face-centered cubic Au, +3% (001) biaxial strain; r²SCAN; N(E) within ~0.2 eV of E<sub>F</sub>: 0.272 states/eV per atom; mean Fermi velocity ⟨v<sub>F</sub>⟩: 14.30 10⁵ m/s
monoclinic HfPtTe<sub>4</sub> (P2/m), P = 1 GPa; optB88-vdW; N(E) within ~0.2 eV of E<sub>F</sub>: 0.382 states/eV per atom
Ge (Ia-3), -1% biaxial strain in the (111) plane; GFN1-xTB (tight binding); N(E) within ~0.2 eV of E<sub>F</sub>: 0.181 states/eV per atom; ΔE vs. the undeformed cell: 1.635 meV/atom; half-trace of the in-plane stress tensor (compression negative): -1.163 GPa
tetragonal CrOsHgZn (P4mm), P = 8 GPa; PBEsol; N(E) within ~0.2 eV of E<sub>F</sub>: 0.903 states/eV per atom; mean Fermi velocity ⟨v<sub>F</sub>⟩: 2.649 10⁵ m/s; spin polarization around the Fermi energy: 50.06 %; largest local magnetic moment (spin contribution): 2.901 μB